DFT results

bare (001) surface of C54-TiSi2, surface Ti atom (bonded to 7 Si, and to N of the adsorbate; 0.1 Å below the adsorbate-free surface's top heavy atom) beside intact adsorbed NH, adsorbed at a surface density of 0.64 × 10¹⁴ per cm² by PBEsol ΔSCF on r2SCAN+rVV10 geometries (remark: its lab check passed, but had no case like this; the thin slab distorts; the surface is metastable, as it has a lower form; its calibration, in a metal, may not carry over) -> core-level Ti 2p3/2 binding energy (from the Fermi level, calibrated to one measured line) 453.73 eV
clean TiN(100) surface, surface Ti atom (bonded to 5 N, and to O of the adsorbate; 0.2 Å above the adsorbate-free surface's top heavy atom) beside the adsorbed product of the step Ti(OiPr)4 → Ti(OiPr)3* + OiPr*, adsorbed at a surface density of 0.86 × 10¹⁴ per cm² by PBEsol ΔSCF on r2SCAN+rVV10 geometries (remark: its lab check passed, but had no case like this; not fully relaxed in its magnetic state; its calibration, in a metal, may not carry over; the product may have lower forms) -> core-level Ti 2p3/2 binding energy (from the Fermi level, calibrated to one measured line) 455.26 eV